Formula; Symmetry; Case; Method; Mean atomic volume [Å3/atom]
Al3TaTi2; Cmmm, orthorhombic; ε_[100] = -1.2%, uniaxial; r²SCAN; 16.1
CdPd7; Fm-3m, cubic; ε_biax = +2.4% in the (110) plane; PET-OMat-S (machine-learned potential); 16.3